{"formula": "m-HfO2", "case": "C replacing O adjacent to Nb replacing Hf (C_{O}–Nb_{Hf})", "xc": "HSE06", "remark": "C_O–Nb_Hf(+5) may not be converged", "net spin moment (charge +5) [μB]": 0}
{"formula": "Ba3SrSb2O9", "sg": "P-1, no. 2", "case": "H at an interstitial site (H_{i}), under the most favorable growth conditions for the defect", "xc": "r2SCAN with HSE06 band edges", "formation energy with Fermi level at valence band top (charge +1) [eV]": -2.18, "formation energy with Fermi level at valence band top (charge -1) [eV]": 5.27}